DFT results

According to r2SCAN, V4AgAuS8 (Cm) has a density ρ of 4.746 g/cc, an average nearest-neighbor distance of 2.325 Å, a lattice parameter a of 6.415 Å, a unit-cell edge length b of 15.06 Å, a c lattice constant of 6.397 Å and a lattice angle β of the conventional cell of 120.0 deg.

According to r2SCAN, monoclinic B2 C1 Ca3 La6 Sn3 (C2/m, no. 12) has a density ρ of 5.244 g/cc, an average nearest-neighbor distance of 2.779 Å, a lattice parameter a of 12.75 Å, a unit-cell edge length b of 7.396 Å, a c lattice constant of 9.024 Å and a lattice angle β of the conventional cell of 90.21 deg.

According to HSE06, SrCaGeO4 (Cmcm) has a density ρ of 5.083 g/cc, an average nearest-neighbor distance of 2.031 Å, a lattice parameter a of 5.352 Å, a unit-cell edge length b of 12.05 Å, a c lattice constant of 5.354 Å and an average distance from Ca to its 9 nearest neighbors of 2.593 Å.

According to PBEsol, triclinic Ag1 Au5 (P$\bar{1}$, no. 2) has a density ρ of 17.86 g/cc, an average nearest-neighbor distance of 2.863 Å and an average distance from Ag to its 12 nearest neighbors of 2.878 Å.

According to r2SCAN, tetragonal Al4 Cu1 Ni1 Pt4 Ru6 (I4/mmm, no. 139) has a density ρ of 12.32 g/cc, an average nearest-neighbor distance of 2.610 Å, a lattice parameter a of 3.947 Å, a c lattice constant of 27.98 Å, an average distance from Ni to its 12 nearest neighbors of 2.614 Å and an average distance from Cu to its 12 nearest neighbors of 2.614 Å.

According to r2SCAN, monoclinic In6 Mn1 Zr3 (Pm, no. 6) has a density ρ of 7.815 g/cc, an average nearest-neighbor distance of 2.979 Å, a lattice parameter a of 6.905 Å, a unit-cell edge length b of 4.428 Å, a c lattice constant of 7.073 Å and a lattice angle β of the conventional cell of 91.33 deg.

According to r2SCAN, monoclinic Al1 Mo2 W3 (Cm, no. 8) has a density ρ of 13.66 g/cc, an average nearest-neighbor distance of 2.694 Å, a lattice parameter a of 9.899 Å, a unit-cell edge length b of 3.152 Å, a c lattice constant of 6.342 Å and a lattice angle β of the conventional cell of 108.8 deg.

At the r2SCAN level, tetragonal Ir1 Ru5 Si4 Ta2 (I4/mmm, no. 139) shows a density ρ of 11.99 g/cc, an average nearest-neighbor distance of 2.527 Å, a lattice parameter a of 4.106 Å, a c lattice constant of 19.26 Å, an average distance from Ru to its 13 nearest neighbors of 2.727 Å and an average distance from Ir to its 13 nearest neighbors of 2.700 Å.

At the r²SCAN+D3(BJ) level, orthorhombic Bi2 Ni1 Pd1 Zr2 (Pmm2, no. 25) shows a density ρ of 9.221 g/cc, an average nearest-neighbor distance of 2.688 Å, an average distance from Ni to its 9 nearest neighbors of 2.714 Å and an average distance from Pd to its 9 nearest neighbors of 2.729 Å.

According to r2SCAN, Ag4TeSe2S3 (C2/m) has a density ρ of 6.640 g/cc, an average nearest-neighbor distance of 2.661 Å, a lattice parameter a of 12.27 Å, a unit-cell edge length b of 5.393 Å, a c lattice constant of 8.681 Å and a lattice angle β of the conventional cell of 134.9 deg.

According to PBEsol, GeCr2VS6 (R3) has a density ρ of 4.126 g/cc, an average nearest-neighbor distance of 2.352 Å, a lattice parameter a of 6.041 Å, a c lattice constant of 16.04 Å and an average distance from S to its 4 nearest neighbors of 2.402 Å.

According to r2SCAN, tetragonal Al3 Ba2 Ga12 In1 Sr2 (I4mm, no. 107) has a density ρ of 5.483 g/cc, an average nearest-neighbor distance of 2.790 Å, a lattice parameter a of 6.420 Å, a c lattice constant of 21.79 Å, an average distance from Al to its 5 nearest neighbors of 2.631 Å and an average distance from In to its 5 nearest neighbors of 2.783 Å.

According to r2SCAN, rhombohedral O1 Pt6 S7 (R32, no. 155) has a density ρ of 8.956 g/cc, an average nearest-neighbor distance of 2.219 Å, a lattice parameter a of 8.960 Å, a c lattice constant of 11.29 Å, an average distance from O to its 3 nearest neighbors of 2.094 Å and an average distance from S to its 3 nearest neighbors of 2.287 Å.

At the r2SCAN level, monoclinic ordered Mo$_{0.5}$W$_{1.5}$S$_{3}$ (Pm, no. 6) shows a density ρ of 8.358 g/cc, an average nearest-neighbor distance of 2.396 Å, a lattice parameter a of 6.155 Å, a unit-cell edge length b of 3.215 Å, a c lattice constant of 8.647 Å and a lattice angle β of the conventional cell of 102.8 deg.

At the r2SCAN level, monoclinic Cu8 Pt2 Ti1 (Cm, no. 8) shows a density ρ of 11.26 g/cc, an average nearest-neighbor distance of 2.560 Å, a lattice parameter a of 8.196 Å, a unit-cell edge length b of 3.741 Å, a c lattice constant of 9.498 Å and a lattice angle β of the conventional cell of 106.6 deg.

According to PBEsol, orthorhombic ordered RhAl$_{1.5}$In$_{1.5}$ (Pmc2$_{1}$, no. 26) has a density ρ of 7.264 g/cc, an average nearest-neighbor distance of 2.591 Å, a lattice parameter a of 7.916 Å, a unit-cell edge length b of 5.140 Å, a c lattice constant of 7.092 Å and an average distance from In to its 12 nearest neighbors of 3.017 Å.

In experiments on S2 Sm1 (cubic), the density is 5.66 g/cm³. According to PBEsol, monoclinic S2 Sm1 (P2$_{1}$/c, no. 14) has a density ρ of 5.873 g/cc, an average nearest-neighbor distance of 2.554 Å, a lattice parameter a of 7.977 Å, a unit-cell edge length b of 3.924 Å, a c lattice constant of 7.750 Å and a lattice angle β of the conventional cell of 90.16 deg.

At the r2SCAN level, orthorhombic In2 Nb3 Rh4 V1 (Amm2, no. 38) shows a density ρ of 9.827 g/cc, an average nearest-neighbor distance of 2.684 Å, a lattice parameter a of 4.431 Å, a unit-cell edge length b of 4.432 Å, a c lattice constant of 16.70 Å and an average distance from V to its 8 nearest neighbors of 2.710 Å.

According to HSE06, monoclinic Al2 As1 Ga3 P3 Sb1 (C2, no. 5) has a density ρ of 4.082 g/cc, an average nearest-neighbor distance of 2.415 Å, a lattice parameter a of 5.643 Å, a unit-cell edge length b of 28.25 Å, a c lattice constant of 5.643 Å and a lattice angle β of the conventional cell of 90.03 deg.

According to r2SCAN, Cu8SnGe (P422) has a density ρ of 8.266 g/cc, an average nearest-neighbor distance of 2.432 Å, a lattice parameter a of 4.880 Å, a c lattice constant of 5.902 Å, an average distance from Ge to its 8 nearest neighbors of 2.581 Å and an average distance from Sn to its 8 nearest neighbors of 2.633 Å.

At the PBEsol level, tetragonal Ge1 Pd4 Pt4 Si3 (I4mm, no. 107) shows a density ρ of 12.59 g/cc, an average nearest-neighbor distance of 2.359 Å, a lattice parameter a of 5.364 Å, a c lattice constant of 12.50 Å, an average distance from Ge to its 9 nearest neighbors of 2.621 Å and an average distance from Si to its 9 nearest neighbors of 2.587 Å.

According to r2SCAN, trigonal Ba5 Nb3 O15 Ta1 (P3m1, no. 156) has a density ρ of 6.660 g/cc, an average nearest-neighbor distance of 2.096 Å, a lattice parameter a of 5.811 Å, a c lattice constant of 11.82 Å, an average distance from Ta to its 3 nearest neighbors of 1.950 Å and an average distance from Nb to its 3 nearest neighbors of 1.875 Å.

At the r2SCAN level, orthorhombic Ca1 La1 Mg1 Pt2 (F222, no. 22) shows a density ρ of 8.424 g/cc, an average nearest-neighbor distance of 2.872 Å, an average distance from Mg to its 8 nearest neighbors of 2.926 Å and an average distance from Ca to its 8 nearest neighbors of 2.926 Å.

According to r2SCAN, monoclinic Co3 Cu7 Pt2 (P2/m, no. 10) has a density ρ of 11.54 g/cc, an average nearest-neighbor distance of 2.502 Å, a lattice parameter a of 5.180 Å, a unit-cell edge length b of 3.681 Å, a c lattice constant of 7.946 Å and a lattice angle β of the conventional cell of 106.0 deg.

According to r²SCAN+D3(BJ), monoclinic Nb2 Pd1 S4 Se2 (C2/m, no. 12) has a density ρ of 5.304 g/cc, an average nearest-neighbor distance of 2.425 Å, a lattice parameter a of 12.14 Å, a unit-cell edge length b of 3.301 Å, a c lattice constant of 9.951 Å and a lattice angle β of the conventional cell of 114.8 deg.

According to r2SCAN, monoclinic Al3 As2 Ga1 P2 (Pm, no. 6) has a density ρ of 3.485 g/cc, an average nearest-neighbor distance of 2.387 Å, a lattice parameter a of 5.560 Å, a unit-cell edge length b of 3.940 Å, a c lattice constant of 7.883 Å and a lattice angle β of the conventional cell of 90.02 deg.

According to r2SCAN, tetragonal Nb1 Ta8 (I4/mmm, no. 139) has a density ρ of 15.72 g/cc, an average nearest-neighbor distance of 2.858 Å, a lattice parameter a of 9.926 Å, a c lattice constant of 3.304 Å and an average distance from Ta to its 8 nearest neighbors of 2.865 Å.

At the r2SCAN level, In3GaAlAsSb4 (Pm) shows a density ρ of 5.286 g/cc, an average nearest-neighbor distance of 2.672 Å, a c lattice constant of 18.39 Å, a lattice angle β of the conventional cell of 97.97 deg, an average distance from In to its 4 nearest neighbors of 2.795 Å and an average distance from Ga to its 4 nearest neighbors of 2.656 Å.

At the HSE06 level, monoclinic Ac1 La1 Se3 Te1 Tl2 (Pm, no. 6) shows a density ρ of 6.739 g/cc, an average nearest-neighbor distance of 3.147 Å, a lattice parameter a of 7.875 Å, a unit-cell edge length b of 4.553 Å, a c lattice constant of 8.275 Å and a lattice angle β of the conventional cell of 108.9 deg.

According to r²SCAN+rVV10, monoclinic Mo1 Se8 V1 W2 (P2, no. 3) has a density ρ of 7.418 g/cc, an average nearest-neighbor distance of 2.468 Å, a lattice parameter a of 5.826 Å, a unit-cell edge length b of 6.825 Å, a c lattice constant of 6.460 Å and a lattice angle β of the conventional cell of 92.37 deg.

At the PBEsol level, monoclinic Ir1 O12 Rh1 Y5 (C2, no. 5) shows a density ρ of 6.298 g/cc, an average nearest-neighbor distance of 2.105 Å, a lattice parameter a of 12.21 Å, a unit-cell edge length b of 5.898 Å, a c lattice constant of 7.138 Å and a lattice angle β of the conventional cell of 107.1 deg.

According to r2SCAN, TaNiSi (Pnma) has a density ρ of 11.19 g/cc, an average nearest-neighbor distance of 2.393 Å, a lattice parameter a of 6.180 Å, a unit-cell edge length b of 3.669 Å, a c lattice constant of 7.009 Å and an average distance from Ta to its 11 nearest neighbors of 2.738 Å.